According to WC, the (001) facet of orthorhombic TlCO2H [Pnna] (slab thickness = 11.7 Å) has an electron affinity of 3.06 eV.
According to HLE16, the (010) facet of monoclinic Ga2AlAs3 [Cc] (slab thickness = 3.5 Å) has an electron affinity of 4.23 eV.
At the DFT-LDA level, the (100) facet of orthorhombic SrPb2F6 [Immm] (slab thickness = 8.3 Å) shows an electron affinity of 1.75 eV.
At the r²SCAN level, the (001) facet of monoclinic Ag2SO3 [P21/c] (slab thickness = 14.1 Å) shows an electron affinity of 3.46 eV.
According to HSE12s, the (100) facet of orthorhombic KAuSe [Cmcm] (slab thickness = 9.7 Å) has an electron affinity of 2.32 eV.
According to HSE12, the (001) facet of orthorhombic Sc3InN4 [Pmmn] (slab thickness = 12.7 Å) has an electron affinity of 3.87 eV.
According to HSE, the (110) facet of monoclinic AgAsO3 [C2/m] (slab thickness = 4.1 Å) has an electron affinity of 4.05 eV.
At the rSCAN level, the (11-20) facet of rhombohedral Pb4SnS4Te [R3m] (slab thickness = 6.3 Å) (remark: doubtful: the cells may differ in a second way, such as a distortion that only some of them made, so their differences needn't come from the stated change) shows an electron affinity of 3.92 eV.
At the r²SCAN level, the (010) facet of monoclinic Yb2OS2 [P21/c] (slab thickness = 6.7 Å) (remark: 4f levels left out) shows an electron affinity of 3.41 eV.
At the r²SCAN level, the (010) facet of monoclinic Ba4SbBr5 [C2/m] (slab thickness = 9.8 Å) shows an electron affinity of 2.57 eV.
According to TPSS, the neutral point defect V(S) (4-fold site) in a sheet of Sn2S3 (cell size N_atoms = 30) has an electron affinity of 4.60 eV.
According to HSE, the (11-20) surface of RaCd2P2 [P-3m1] (8.8 Å film) has an electron affinity of 2.86 eV.
At the TM level, a (010) film of CsRbTlBi (thickness ≈ 9 Å, indices referred to the ordered cell, Na substituted for the outermost Rb) shows an electron affinity of 2.02 eV.
At the TM level, the (100) surface of α-cristobalite GeO2 [P41212] (10.0 Å film) shows an electron affinity of 4.65 eV.
According to HISS, a sheet of monoclinic Hf2SeTe3 [Pm] (2-layer slab) (remark: doubtful) has an electron affinity of 4.76 eV.
According to HSEsol, a sheet of monoclinic SnH2F2 [P21] (1-layer-thick film) has an electron affinity of 1.49 eV.